r²SCAN ΔSCF on r²SCAN+rVV10 geometries run on bare, unpassivated (-111) surface of the monoclinic polymorph of ZrO2, surface Zr atom (bonded to 6 O, and to Br of the adsorbate; 0.8 Å below the adsorbate-free surface's top heavy atom) beside reacted Br2 (split into Br (on Zr) and Br (on O and Zr)), surface coverage 0.75 nm⁻² (remark: its lab check passed, but had no case like this; its calibration, in a metal, may not carry over; other products may be lower; less sure for a transition metal in a compound) finished: Zr 3d5/2 binding energy (referenced to the vacuum level of the adsorbate-free surface, calibrated to one measured line) = 186.63 eV